Formula; Space group; Theory; n(Pd 4d) per atom summed over filled states; Band center ε_4d − EF of occupied Pd states [eV]; n(Pt 5d) per atom summed over filled states; Band center ε_5d − EF of occupied Pt states [eV]
Pt3Pd4Mg2; #12; r2SCAN; 9.4; -2.68; 9.1; -2.93